initially unpassivated platinum (111) surface with iodine adsorbed to an areal density of 5.0 atoms/nm², 0.80 nm² supercell / r2SCAN+rVV10 (remark: from a provisional projection; r2SCAN+rVV10's magnetism here may be an artefact) / mean I-Pt ICOHP (added I bonded to 3 Pt, in an fcc hollow): -1.57 eV / mean I-Pt bond order ICOBI (added I bonded to 3 Pt, in an fcc hollow): 0.27